Calculated properties

- BaSrAgBi [F-43m, no. 216], +2% biaxial strain in the (111) plane: PET-OMAD-S (machine-learned potential) strain-induced change in total energy 4.575 meV per atom, mean in-plane normal stress in the tension-positive convention 1.083 GPa